DFT results

According to transition-state theory on r2SCAN+rVV10 (no better than guessing on published processes), the initial uptake of MoCl5 after the inhibitor trimethoxy(propyl)silane (100 Pa; a full layer wherever it stays) on bare Cu(111) vs. a-SiO$_{2}$ (4.1 OH/nm²) (partial pressure of the precursor: 10 Pa) (remark: this method missed its lab check on sticking probabilities; first steps on ideal surfaces, not a film's selectivity; one patch of a glass that a learned potential made; the slab has a lower form; this approach missed its lab check on selectivity; uptake on Cu(111) may be too high; uptake on SiO2 may be too low) has a log10 of the uptake rate on Cu(111) over that on SiO2 (250 °C) of 1.0, a log10 of the uptake rate on Cu(111) over that on SiO2 (400 °C) of 1.8 and a log10 of the uptake rate on Cu(111) over that on SiO2 (550 °C) of 2.2.